Simulation summary

Q: What does r2SCAN give for an Ag substitutional in cubic diamond (C) (neutral defect with 3 unpaired electrons)?
A: The displacement of Ag from the lattice site is 0.00 Å.